Computed values

Calculations on Sr2TaNO3 [Cmcm] with GGA-PBEsol yield a bulk modulus B0 of 138 GPa.
With HSEsol, we obtain for tetragonal BaLaS₂F [P4/nmm, #129] a computed minimum direct energy gap of 1.224 eV.
With rev-vdW-DF2, we obtain for a Co-on-Ni substitution in orthorhombic Sr₂NiSi₃ [Pmm2, #25] (1-in-4 replacement) (remark: doubtful: it includes the strain energy of another functional's geometry) a substitutional energy of 0.58 eV.
With DD-RSH-CAM, we obtain for a neutral Al vacancy (site 4 of 4) in monoclinic Ga₂Al₄N₃P₃ [Cm, #8] (calculated in a cell of 48 atoms) (remark: doubtful) a net spin magnetic moment per cell of 0.000 Bohr magnetons and a maximum spin magnetic moment on a single atom of 0.000 Bohr magnetons.
With optPBE-vdW, we obtain for W substituting for Cu in Cu3AsS4 [P-43m] (1 in 12) (remark: doubtful: it includes the strain energy of another functional's geometry) a substitutional energy of -0.36 eV.
Calculations on a Ta-on-Zr substitution in tetragonal Zr₂Cu₂GeSiP₂ [P4̄m2, #115] (1-in-8 replacement) with HSE yield a DOS near EF (about ±0.4 eV) of 0.175 states/eV per atom.
Calculations on a two-dimensional structure of orthorhombic WReSSe₃ [Pmn2₁, #31] (thickness 1 layer) with r²SCAN+D3(BJ) (remark: doubtful: the cells may differ in a second way, such as a distortion that only some of them made, so their differences needn't come from the stated change) yield a DOS near EF (about ±0.2 eV) of 0.448 states/eV per atom.
Calculations on a neutral Rb vacancy in orthorhombic Rb₂AgBr₃Cl [Amm2, #38] (calculated in a cell of 28 atoms) with MS-PBEl yield a DOS near EF (about ±0.4 eV) of 0.359 states/eV per atom.
Calculations on a Ta-on-U substitution in rhombohedral Ba₃UAgS₆ [R3̄c, #167] (1-in-4 replacement) with GGA-PBEsol yield a net spin magnetic moment per cell of 3 Bohr magnetons and a maximum spin magnetic moment on a single atom of 1.029 Bohr magnetons.
With GGA-PBEsol, we obtain for monoclinic PdPtPTe₃ [C2/m, #12] an E_f of -0.28 eV per atom.
Calculations on the (110) facet of cubic Fe₂CoAl [F4̄3m, #216] (film 9.9 angstroms in thickness) with HISS (remark: doubtful: it includes the strain energy of another functional's geometry) yield a specific surface energy of 1.06 J m⁻².
With r²SCAN, we obtain for a neutral Tl vacancy in monoclinic RbTlS [C2/m, #12] (calculated in a cell of 36 atoms) a net spin magnetic moment per cell of 1 Bohr magnetons and a maximum spin magnetic moment on a single atom of 0.103 Bohr magnetons.